magnesium cadmium zinc oxide MgCdZnO3 [C2/m], neutral zinc on the cadmium site, pure-element reservoirs, 36-atom supercell / PBEsol / E_form: -0.65 eV
francium lithium magnesium telluride FrLiMgTe2 [I-4m2] / r²SCAN+D3(BJ)-ATM / electron band mass: 0.38 m₀
Pt7Ag6 [R-3m], neutral Ag vacancy (16-fold site), 52-atom cell, Ag-rich / r²SCAN+SOC (remark: doubtful: it includes the strain energy of another functional's geometry) / E_form: 0.95 eV
niobium molybdenum ruthenium nitride NbMo2RuN4 [P3m1], neutral niobium vacancy, pure-element reservoirs, 32-atom supercell / r2SCAN / E_form: 2.67 eV
MgIn8 intermetallic [I4/mmm], zinc-for-magnesium substitution, substitution level 1/4 / HSE06 (remark: doubtful) / near-Fermi-level density of states (DOS, window half-width ≈ 0.4 eV): 0.417 states/eV per atom
RhPt2Sn4 [R-3m], (10-11) surface, 7.2 Å film / PBEsol / E_surf: 0.95 J/m2
zirconium selenide Zr2Se [P63/mmc], chlorine-for-selenium substitution, substitution level 1/8 / r²SCAN+D3(BJ)-ATM / near-Fermi-level density of states (DOS, window half-width ≈ 0.4 eV): 0.639 states/eV per atom
ordered Ga0.5Al0.5N [Pna21], (010)-oriented surface, 9.4-Å-thick slab / PET-OMAD-S (machine-learned potential) / E_surf: 2.09 J/m2
KAgSiF6 [P312], neutral O interstitial, 27-atom cell / LDA / total spin moment per cell: 2 μ_B / maximum local spin moment: 0.636 μ_B
BaSrCu2Si2 [P-3m1] / SG4 / near-Fermi-level density of states (DOS, window half-width ≈ 0.2 eV): 0.679 states/eV per atom
Mg12Sc intermetallic [I4/mmm] / r2SCAN / lattice parameter a: 10.15 Å / lattice parameter c: 5.835 Å
ZrRu2Si2 [I4/mmm] / r2SCAN / near-Fermi-level density of states (DOS, window half-width ≈ 0.4 eV): 0.388 states/eV per atom / isotropic shear modulus μ (Hill approximation): 90.79 GPa / VRH-averaged elastic modulus E: 236.9 GPa / C11: 319.4 GPa / C12: 156.3 GPa / C13: 135.8 GPa
WNi2 intermetallic [Immm] / PET-OMat-S (machine-learned potential) / B0: 242 GPa
V6SiC3 [P21/m], neutral V vacancy (site 3 of 6), 40-atom cell / PBEsol / near-Fermi-level density of states (DOS, window half-width ≈ 0.4 eV): 0.628 states/eV per atom
cesium uranium titanium telluride CsUTiTe5 [Pmma] / PBEsol / net magnetic moment μ: 0.22 μB/atom
scandium palladium aluminum silicide Sc3Pd2Al3Si [P31m], gold-for-palladium substitution, substitution level 1/12 / r2SCAN / energy of substitution: 0.32 eV